First-principles data

At the DFT (PBEsol) level, MgGa3 (Pm-3m) shows a second-order elastic constant C44 of 16.27 GPa, a νH of 0.381, a vL (polycrystal) of 3.803 km s⁻¹, a polycrystalline transverse sound velocity of 1.670 km s⁻¹ and a Debye temperature from elastic constants of 214.4 K.
At the PET-OMat-S (machine-learned potential) level, MoWN2 (P4/mmm) shows a second-order elastic constant C44 of 57.19 GPa, a νH of 0.393, a vL (polycrystal) of 6.239 km s⁻¹, a polycrystalline transverse sound velocity of 2.621 km s⁻¹ and a Debye temperature from elastic constants of 405.1 K.
At the PET-OMAD-S (machine-learned potential) level, Zr3Mo3Si2 (R32) shows a second-order elastic constant C44 of 87.73 GPa.
At the MACE-MPA-0 (machine-learned potential) level, SrCaCu2O4 (P4/mmm) shows a second-order elastic constant C44 of 39.60 GPa, a νH of 0.263, a vL (polycrystal) of 6.191 km s⁻¹, a polycrystalline transverse sound velocity of 3.510 km s⁻¹ and a Debye temperature from elastic constants of 496.2 K.